Calculated properties

r²SCANh gives 6H-ZnS a calculated lowest direct band-gap energy E_dir of 3.423 eV. Experiment gives it a band gap of 3.84 eV (6H).
PET-OMat-S (machine-learned potential) gives CdPt5 (P4/mmm) a lowest ω_opt(Γ) (< 0 if imaginary) of 45.39 1/cm.
optB88-vdW predicts that CuAu2SiTe4 (I-4) has a mean atomic volume of 29.7 Å³ per atom.
DFT-PBEsol predicts that AgNiY2 (Amm2) (sheared by +4.5% between the [001] and [100] axes) has a lowest ω_opt(Γ) (< 0 if imaginary) of 96.55 1/cm.
WC predicts that GaSc2N3 (C2/m) has a calculated lowest direct band-gap energy E_dir of 1.047 eV.
AM05 gives SnAlRu2 (P4/mmm) a DOS within ~0.4 eV of EF of 0.523 states/eV per atom.
EAM (force field) predicts that ZrTiPd (P4/nmm) (-1.6% biaxial strain in the (001) plane) (remark: doubtful: it relaxed to a cell whose proportions differ from the given one's by over 8%) has a total energy per atom referenced to zero strain of 0.975 meV atom⁻¹ and an average in-plane stress (tensile positive) of -0.476 GPa.
DFT-PBEsol predicts that Al6PAs5 (C222) has a hole effective mass mh* harmonically averaged over directions of 0.250 m0, a Voigt–Reuss–Hill shear modulus of 40.49 GPa, a VRH-averaged elastic modulus E of 102.8 GPa, a Hill-averaged Poisson ratio of 0.270 and a hardness (Vickers, empirical estimate) of 6.115 GPa.
DFT-PBEsol predicts that Al4W3VNb4 (P2/m) has a mean atomic volume of 16.0 Å³ per atom.
DFT-PBEsol gives Hf4GeC2P (P-6m2) a lowest ω_opt(Γ) (< 0 if imaginary) of 72.47 1/cm, a phonon-limited basal-plane resistivity at room temperature of 20.29 uOhm cm, a 300 K lattice-scattering resistivity along c of 56.15 uOhm cm, a dimensionless electron–phonon coupling λel-ph of 0.299 and an electron MFP at room temperature of 8.124 nm.
DFT-PBEsol predicts that CrNb5 (Cmmm) (-2.4% equibiaxial strain in (010)) has a DOS within ~0.2 eV of EF of 1.282 states/eV per atom, a total energy per atom referenced to zero strain of 8.085 meV atom⁻¹ and an average in-plane stress (tensile positive) of -3.524 GPa.
rVV10 predicts that Sn2TeSe4S2 (C2) has a lowest ω_opt(Γ) (< 0 if imaginary) of 50.61 1/cm.
DFT-PBEsol gives In2CoAgAu2 (P-4m2) (remark: not the ground state) an elastic stiffness coefficient c44 of 28.31 GPa and a maximum site-projected spin moment of 1.704 μB.
DFT-HSE06 gives LaSrAsS (R3m) a calculated Eg of 1.31 eV.
WC gives BaCaAg4Sn4 (Cmmm) (remark: doubtful: it includes the strain energy of another functional's geometry) a formation energy of -0.38 eV atom⁻¹.
DFT-PBEsol gives CdSiF6 (Fm-3m) a calculated Eg of 5.01 eV.